Compound	Case	Functional	Remark	Result
interstitial La in amorphous Na2Si2O5	charge state +3, averaged over cells	DD-PBE0 on r2SCAN geometries	not checked against measurements; a learned potential made the glass; a saddle is unconfirmed; a lower path may be missing	barrier to migrate 10 Å from its lowest site 3.35 eV
GaAlAs2:Be (P-4m2, [Be] = 6.8×10²⁰ cm⁻³, 6.25% of Al sites)	neutral dopants arranged periodically in an ordered alloy, fixed undoped r2SCAN cell, without spin-orbit interaction	LAK on r2SCAN geometries	not checked against measurements	dopant scattering potential for holes (rms matrix element times cell volume, between states 0.55 Å⁻¹ apart and 0.21 eV from the band edge) 10 eV Å³
monoclinic HfO2	fluorine on the oxygen site paired with sulfur on the oxygen site, ground-state structure at each charge state q	DD-r2SCAN	not checked against measurements	relaxation volume (charge +1, Fermi level at the valence band top) 2.3 Å³; relaxation volume (charge +1, Fermi level at the conduction band bottom) 3.5 Å³; slope of the formation energy with tensile biaxial strain in the (001) plane (charge +1, Fermi level at the valence band top) -270 meV/%; slope of the formation energy with tensile strain under uniaxial stress along [100] (charge +1, Fermi level at the valence band top) 17 meV/%
surface reaction CHNH2* → CHNH* + H* over θ-CuAl2(101) (Al/Cu termination)	-	RPBE//rev-vdW-DF2	-	activation barrier from the adsorbed reactant 1.09 eV
a single Au adatom at an A step (with a square microfacet) of Rh(111)	-	transition-state theory on RPBE with PBEsol's prefactor	the same calculation in r2SCAN+rVV10 missed its lab check on barriers	rate per path of hopping on the terrace (25 °C) 1.9e+10 s⁻¹; rate per path of hopping on the terrace (100 °C) 4.3e+10 s⁻¹
amorphous Y2Si2O7	reaction Si-O + NH3 → Si-NH2 + H-O of one molecule with one Si-O bond, at the bond with the lowest transition state found	r2SCAN on r2SCAN+rVV10 geometries	barely checked against measurements; a learned potential made the glass; probably about 0.2 eV too low, to judge by coupled cluster on molecules; the search is unsure in glasses with a metal; the attacked bond doesn't fully break; includes the molecule's move from another atom, where it may react more easily	activation barrier (from the molecule's lowest state beside the bond) 1.19 eV
elementary step CH3CH2I* → CH2CH2I* + H* on CH2CHCHCH2-covered Ru(0001) with 2.0 preadsorbed CH2CHCHCH2 per nm²	1.02 nm² surface supercell	optB88-vdW//rev-vdW-DF2	the same calculation in rev-vdW-DF2 missed its lab check on clean surfaces' barriers; an adsorbed state may be short-lived; the saddle is mainly another motion than the bond's breaking; further bonds break past the saddle; the top lies below the separated reactants or products	reverse activation barrier from the separately adsorbed products -0.07 eV
amorphous indium gallium zinc oxide with an atomic ratio of In:Ga:Zn = 5:1:3	O atom (neighbours Ga at 1.89 Å (which has 5 O), In at 2.11 Å (4 O), In at 2.42 Å (6 O), In at 2.61 Å (6 O); 2.82 Å from the defect) at an O vacancy with one H 2.5 Å away (charge -1; as H on metal; the missing O was bonded to 2 In, 1 Ga and 1 Zn; the metals nearest to the vacant site are In at 1.8 Å, In at 1.9 Å, In at 2.7 Å, In at 3.3 Å and Ga at 3.6 Å)	HSE06 ΔSCF on r2SCAN geometries	not checked against measurements; a learned potential made the glass; it may ionize in a larger cell; metals trap two of the electrons, and in HSE06 such forms are almost never as stable as charge +1; without the cell's charged background, about 0.2 eV higher per unit of positive charge	core-level O 1s binding-energy shift (relative to its element's mean in the defect-free film) -1.12 eV
bare 2×2-reconstructed Si(111) containing adatoms and rest atoms, following fluorine adsorption to 10.4 × 10¹⁴ cm⁻²	reaction F(g) → F(surface), surface unit cell of 1.53 nm²	r2SCAN+rVV10	this method missed its lab check on metals; a rebuilt layer, which a real surface needn't reach	mean reaction energy (from zero up to this coverage) -5.56 eV
adsorbate-free Ir(111)	band of the bend of IrH bonded to 9 Ir (the higher in wavenumber of 2 such; one mode per cell) at the reacting site before the step Et* + H* → C2H6 (earlier: C2H6 dissociates at a bond to H), 1.0 nm² supercell	rev-vdW-DF2	not checked against measurements	infrared intensity (per cell, field normal to the surface) 0.0 km/mol
the aqueous cleavage of the Si-B bond of SiH2(OH)-BH3⁻ (a cluster model of boron-doped silicon) by HF with H3O⁺	3 further explicit waters, etchant at 1 mol/L, its parts already together, direct path with no adduct	LC-ωPBE-D3(BJ)/SMD//B3LYP-D4	this method missed its lab check	Gibbs energy of the reactant complex relative to the separated reactants (25 °C) 8.2 kJ/mol; Gibbs energy of the first transition state relative to the separated reactants (H transfer, 25 °C) 64.2 kJ/mol; Gibbs energy of the intermediate relative to the separated reactants (with the bond whole, 25 °C) -10.6 kJ/mol; Gibbs energy of the second transition state relative to the separated reactants (Si-F forms, Si-B breaks and 2 H transfers, 25 °C) 4.7 kJ/mol; Gibbs energy of the product complex relative to the separated reactants (25 °C) -87.3 kJ/mol
amorphous InGaZnO4 (cooled at 3 K/ps)	O atom (bonded to 2 In and 1 Ga; 3.10 Å from the defect) at an O vacancy holding one H (charge -1; as H on metal; the missing O was bonded to 2 In and 2 Zn; nearest metals In at 1.7 Å, Zn at 1.9 Å, In at 2.1 Å, Zn at 2.4 Å and Ga at 3.4 Å)	LAK on r2SCAN geometries	such values missed their lab check; a learned potential made the glass; it may ionize in a larger cell; metals trap two of the electrons, and in HSE06 such forms are almost never as stable as charge +1	quadrupole coupling C_Q of ¹⁷O 4.71 MHz